Within DFT (PBEsol), K6OSeS [P3m1] (superlattice with 1/1 periodicity) is found to have a formation energy of -1.1 eV per atom.
Within MACE-MPA-0 (machine-learned potential), Pb2CdSnSe2S2 [P2/m] (superlattice with 2/2 periodicity) is found to have a formation energy of -0.5 eV per atom.